First-principles data

ωB97M-V//r2SCAN+rVV10 predicts that the reaction O-Zr(NEtMe)3* + H2O → O-Zr(NEtMe)2(OH)* + HNEtMe (co-reactant's ligand exchange; following O-H* + Zr(NEtMe)4 → O-Zr(NEtMe)3* + HNEtMe; the grafted Zr is bonded to one O and one OH of the surface) on SiO2(101) surface (α-cristobalite) bearing 4.9 OH/nm² as single silanols (periodic surface cell, 1.63 nm²) (remark: not checked against measurements) has an adsorption energy of the reactant before it reacts (negative values mean binding) of -0.73 eV and a reaction energy with both reactants and products at infinite separation of -0.62 eV.
r2SCAN+rVV10 predicts that the ligand transfer F* + BCl3 → Cl* + BFCl2, which hands Cl to a top Al atom (originally bonded to 3 O and 3 F; already with 1 Cl in place of as many F) on surface-fluorinated α-Al2O3(0001), 15.3 F nm⁻² (1.37 nm^2 surface supercell) (remark: not checked against measurements) has a ΔE_ads before reaction (negative if bound) of -0.33 eV and a ΔEr between separated reactants and separated products, surface in its lowest-lying structure found of 0.73 eV.